{"formula": "B2NP(11-20) slab", "sg": "P3m1", "case": "8.6 Å film", "xc": "DFT-PBEsol", "mean nearest-neighbour distance [angstrom]": 1.627, "z_max − z_min of the slab's atomic positions [angstrom]": 8.030, "smallest interatomic separation [angstrom]": 1.447}
{"formula": "CGeSi2(11-20) slab", "sg": "R3m", "case": "3.6 Å film", "xc": "revPBE+D3(BJ)", "electron affinity χ [eV]": 4.24}
{"formula": "rhombohedral perovskite AlLaO3(11-20) slab", "case": "5.4 Å film", "xc": "DFT-PBEsol", "E_vac − E_VBM [eV]": 5.87}
{"formula": "B2CLuNi2", "sg": "I4/mmm", "case": "N_B center, 25% N", "xc": "DFT-PBE", "remark": "doubtful: the average over energy may be far from the value at the Fermi level itself, and can even change the other way", "density of states N(E) averaged over approximately E_F ± 0.4 eV [states/eV per atom]": 0.451}